Simulation summary

crystal; space group; theory; remark; result
Cu(110)/Pt2Ge(10-10) stack; -; r2SCAN+rVV10; -; "ideal work of separation (W_sep) 3.18 J/m2; closest atomic contact across the interface 2.29 Å; Φ(Cu) − Φ(Pt2Ge) -0.548 eV"
P21/m ZrTe3(001) on Pm-3m SrTiO3(100); -; r2SCAN+rVV10 with HSE06 band edges; this method failed a lab check: a barrier's change between two metals on one substrate; "n-type Schottky barrier height 1.57 eV; p-type Schottky barrier height 1.76 eV"
KBr(110)/Na5NpO6(010) heterojunction; -; r2SCAN+rVV10 with HSE06 band edges; -; "valence band step from Na5NpO6 to KBr -0.469 eV; conduction band step from Na5NpO6 to KBr 2.11 eV"
AlAs(110) contacted by Cd; -; r2SCAN; -; interface energy E_int 0.789 J/m2
Pnma Co2Si(100) on Pnna GeAsSe(001); -; r2SCAN+rVV10; this method failed a lab check: work of separation; ideal work of separation (W_sep) 2.23 J/m2
CoSi(100) on Ag2BaGeS4(001); -; r2SCAN+rVV10 with HSE06 band edges; this method failed a lab check: a barrier's change between two metals on one substrate; "n-type Schottky barrier height 0.513 eV; p-type Schottky barrier height 1.11 eV"
ZrS2/HfS3 bilayer; -; r2SCAN+rVV10; -; "interface binding energy 15.1 meV/Å²; interlayer distance 3.36 Å; interface dipole 0.113 eV"
SrCu2O2 (100) surface; I41/amd; r2SCAN; -; ionization potential 3.79 eV
In6WO12(11-20)/Cs2HgO2(001) stack; -; r2SCAN+rVV10; -; "ideal work of separation (W_sep) 0.863 J/m2; closest atomic contact across the interface 2.10 Å; interface dipole 2.82 eV"
Zr2SnC MAX phase; -; r2SCAN+rVV10; -; mean atomic volume 17.9 Å^3/atom
GaTi3N2; P63/mmc; r2SCAN; -; bulk elastic modulus 195 GPa
NiPd2; I4/mmm; r2SCAN; -; "ρ 11.03 g cm⁻³; energy above the convex hull of competing phases 4 meV atom⁻¹; atomization energy per atom 4.30 eV atom⁻¹; total DOS at the Fermi energy 0.84 per eV per atom"